MnIF (space group P21/c); r2SCAN+U+rVV10; hole effective mass along [010] 5.2 m₀; effective mass of holes at 5° to the c-axis 5.8 m₀; hole effective mass at 5 degrees from the direction perpendicular to the bc plane 23 m₀
AgC3O2N4H3 (space group No. 2); r2SCAN+rVV10; effective mass of holes at an angle of 19° to [011] 7.6 m₀; effective mass of holes at an angle of 6° to [101] 19 m₀
CaGaAlS4 (space group No. 63); r2SCAN; hole effective mass along a 0.57 m₀; hole effective mass along [001] 3.0 m₀; hole effective mass along [010] 18 m₀
CsRbTiS3 (space group No. 12); r2SCAN+rVV10; hole effective mass at 5° from the a axis 3.4 m₀; hole effective mass along [010] 21 m₀; hole mass 5° off the ab-plane normal 25 m₀
K4(H2P2O7)2·H2O (space group No. 15); r2SCAN; hole effective mass along [001] 7.2 m₀; hole effective mass along [010] 9.8 m₀
CaBeNbN3 (space group No. 11); r2SCAN; hole effective mass along [010] 0.24 m₀; hole effective mass along a 1.2 m₀; hole effective mass perpendicular to the ab plane 23 m₀
RaSr2As2 (space group No. 164); r2SCAN+rVV10; in-plane (ab) hole effective mass 1.2 m₀; hole effective mass along [001] 2.3 m₀
Fr2VAs2 (space group No. 72); r2SCAN+rVV10; hole effective mass along [001] 0.092 m₀